Computed values

According to LAK, trigonal C1 Mo1 N2 Ti2 in P3m1 has a N(E) within ~0.2 eV of E_F of 0.426 states/eV per atom. At the r2SCAN level, cubic Ge1 Mo1 in P2₁3 shows a N(E) within ~0.2 eV of E_F of 0.700 states/eV per atom. According to PBEsol, orthorhombic Mo1 Nb1 in Cmmm (pressure: 4 GPa) has a N(E) within ~0.2 eV of E_F of 0.616 states/eV per atom and a mean carrier speed at the Fermi energy of 7.767 10⁵ m/s. At the PBE+D3(BJ) level, trigonal Li1 Se6 Ti3 in P3̄m1 shows a N(E) within ~0.2 eV of E_F of 0.420 states/eV per atom.